First-principles data

Q: What does rev-vdW-DF2 give for the band of the Si-Cl stretch of Cl bonded to Si (mixed with the motion of the slab's own bonds; one mode per cell) at the reacting site after the step HfCl4 → HfCl3* + Cl* on bare Si(100), with buckled dimers (p(2×2)) (1.2 nm² cell) (remark: not checked against measurements; the product may have lower forms)?
A: The per-cell infrared absorption intensity for light polarized normal to the surface is 15 km/mol.

Task: estimate the r2SCAN+rVV10 result for the band of the Si-O stretch of O bonded to Hf and Si (one mode per cell) at the reacting site after the step O-H* + Hf(OMe)4 → O-Hf(OMe)3* + MeOH on α-cristobalite SiO2(101) with 4.9 single silanols per nm² (1.6 nm² cell) (remark: not checked against measurements; the product may have lower forms).
Answer: per-cell infrared absorption intensity for light polarized normal to the surface 510 km/mol